DFT results

| Formula | System | Theory | Remark | ¹⁷O NMR quadrupolar coupling parameter C_Q [MHz] |
|---|---|---|---|---|
| reduced-density amorphous InGaZnO4 (ρ = 5.53 g cm⁻³) | O atom (bonded to 2 In, 1 Ga and 1 Zn at 1.86 to 2.32 Å), no defects, quench #7 | HSE06 on r2SCAN geometries | such values missed their lab check; a learned potential made the glass | 4.68 |